First-principles data

## NiTi3 (Pm-3m)
DFT-PBEsol results
remark: doubtful: the cell and its end members may not have kept one structure
mixing enthalpy (reference states: Ti and Ni, both in space group Fm-3m): -133.9 meV/atom

## NiTi (P4/mmm)
DFT-PBE results
remark: doubtful: the cell and its end members may not have kept one structure
mixing enthalpy (reference states: Ti and Ni, both in space group Fm-3m): -386.1 meV/atom